Calculated properties

compound; space group; functional; remark; E_mix (ref. BaTiO3 and SrTiO3, both Amm2) [meV atom⁻¹]
BST50 (BaSrTi2O6); Imm2; LDA; doubtful: it includes the strain energy of another functional's geometry; 8.004